First-principles data

crystal, symmetry, system, method, remark, result
Ge-I, -, "Al–In defect pair (AlGe–InGe), net spin moment: 1 μB for charge -1, 0 μB for charge -2", HSE06 + one-dimensional multiphonon theory, "the pair isn't bound at some charges; such values missed their lab check badly, and real capture can be far faster", direct multiphonon capture cross-section at 300 K (electron capture at charge -1) 2e-17 cm²; direct multiphonon capture cross-section at 150 K (electron capture at charge -1) 4.8e-18 cm²; direct multiphonon capture cross-section at 450 K (electron capture at charge -1) 3.2e-17 cm²; direct multiphonon capture coefficient at 300 K (electron capture at charge -1) 5e-10 cm³/s; activation energy of the capture cross-section near 300 K (electron capture at charge -1) 0.04 eV
bare β-Si3N4(10-10), -, "recoil ejection of Si from the surface, kick along the outward normal to the Si atom, which has 4 Si-N bonds to the surface and lies 0.55 Å below the highest atom, 1.32 nm² cell at 0 K", RPBE on r2SCAN geometries, not checked against measurements, frozen-atom removal energy (to take neutral Si far away with every atom frozen) 12.20 eV
excess sulfur atom in a-Ta₃₆Si₁₄N₅₀, -, "not ZPE-corrected, mean across cells", PBEsol on rescaled r2SCAN geometries, "not checked against measurements; a cell of the glass isn't fully settled; the settled glass's own saddles weren't calculated, which makes the barrier unsure; a most stable site has a host atom moved to another place, and a lower one may have been missed; leaves out a cell with no converged saddle; for H in metallic glasses such barriers are mostly above the measured ones; a learned potential made the glass", activation energy of diffusion 3.36 eV
ferroelectric orthorhombic (Pca2_1) HfO₂(001) sandwiched between short-circuited Si-terminated WSi₂(001) electrodes, -, "8 cation planes thick, tetragonal WSi2 strained to fit the film, abrupt single-domain model, polarization counted from cubic fluorite, polarized from bottom to top, with one O moved from the film's outermost layer into the electrode at the top interface, one per 52 Å², neutral cell", r2SCAN+rVV10, not checked against measurements, distance from the emptied site to the nearest Si (after relaxation) 2.73 Å; distance from the emptied site to the nearest O (after relaxation) 1.88 Å; distance from the emptied site to the nearest Hf (after relaxation) 1.83 Å; distance from the moved O to the nearest W (after relaxation) 2.14 Å; distance from the moved O to the nearest Si (after relaxation) 1.79 Å
O₂ on the bare GaP(110) surface, -, "coverage 0.80 × 10¹⁴ cm⁻², molecular state", ωB97M-V//r2SCAN+rVV10, "the same calculation in r2SCAN+rVV10 missed its lab check; at best metastable, as a reacted form is lower in r2SCAN+rVV10", adsorption energy (negative if bound) -0.81 eV
the reaction SiCl3I* → SiCl2I* + Cl* on Sc/Si-terminated ScSi(010) (axes c < a < b), -, -, RPBE//rev-vdW-DF2, "it probably has a faster way to split; only an estimate, as no saddle converged; a reactant or product has no intact minimum", energy of the transition state relative to the gas-phase reactant -0.02 eV
TaC, Fm-3m, "free-standing 0.63 nm thick (110) film, 4 atomic layers, 300 K, current along [001]", RPBE on rescaled r2SCAN geometries, not checked against measurements, ballistic conductance per width (Fermi level shifted by -0.2 eV) 5.42 G₀/nm; ballistic conductance per width (Fermi level shifted by -0.1 eV) 5.33 G₀/nm; ballistic conductance per width (Fermi level shifted by +0.1 eV) 5.16 G₀/nm; ballistic conductance per width (Fermi level shifted by +0.2 eV) 5.12 G₀/nm
hydroxyl-covered alpha-Al₂O₃(0001) with 15.3 OH groups per square nanometer in bridging positions, -, "etch step *Al + *OH + HF(g) + HF(g) → *Al-F + HF(g) + H2O(g) (HF turning OH into H2O, with a second HF as the proton's relay), cell area 1.37 nm²", rev-vdW-DF2//r2SCAN+rVV10, not checked against measurements; a barrierless path may exist; a better way to the gas may need less; a higher saddle may lie on the way; a lower path may exist; a surface atom is also pulled from its site; the saddle covers only a later part of the step, "overall barrier (largest rise from any state to a later one, desorption included) 2.98 eV"